DFT results

According to PBE, a (100) slab of La1 Rh1 Si3 (I4mm) (8.5 Å slab) has a mean density of states in a window of roughly ±0.2 eV centred on EF of 0.447 states/eV per atom.